{"formula": "AgGaHg₂Te₄ (101)", "sg": "No. 121", "xc": "r2SCAN+rVV10", "remark": "perhaps lowered by a distortion", "surface energy [J/m²]": 0.34}
{"formula": "MgN₄OSc₄", "sg": "No. 87", "xc": "r2SCAN", "volume [Å³ per atom]": 11.1}